With HSE06 ΔSCF on r²SCAN+rVV10 geometries, we obtain for a Zr atom (bonded to 4 Cl, and to 2 O of the surface) of intact adsorbed ZrCl4 on amorphous InGaZnO4 with 6.9 OH per nm² (coverage 0.86 per nm²) (remark: its lab check passed, but had no case like this; one small patch, and a learned potential made the glass; the surface is metastable, as it has a lower form; its calibration, in a metal, may not carry over; a bond of the surface opens; less sure for a transition metal in a compound) a core-level Zr 3d5/2 binding energy (from the vacuum level of the adsorbate-free surface, calibrated to one measured line) of 186.55 eV.
Calculations on Mo(C6H6)2 adsorbed on a full inhibitor layer of acetic acid (bound by AcOH + OH* → C2H3O2* + H2O; 3.4 per nm²) on a-SiO<sub>2</sub> with a surface OH coverage of 4.1 per nm² (supercell area 1.45 nm², p<sub>gas</sub> = 10 Pa) with transition-state theory on r²SCAN+rVV10 (remark: not checked against measurements; a structure isn't fully relaxed; one patch of a glass that a learned potential made; the slab has a lower form; with estimated vibrations) yield a log10 of the equilibrium fractional coverage by the intact molecule, ignoring reactions (250 °C) of -6.6.